compound, symmetry, system, theory, remark, result
4H-SiC, -, "carbon–silicon divacancy, 4H host, hh configuration on the C and Si sublattices, +1 charge state, spin-3/2, near-C3v symmetry", DD-PBE0 on HSE06 geometries, a state with opposed spins is lower; not HSE06's ground state, integrated spin density summed over all C sites 2.79 electrons; integrated spin density summed over all Si sites 0.21 electrons
C, "Fd3̄m, No. 227", "pair made of a single vacancy and H in an interstitial position, q = -2, S = 1/2, approximate Cs symmetry", HSE, -, integrated spin density summed over all C sites 0.95 electrons; integrated spin density summed over all H sites 0.04 electrons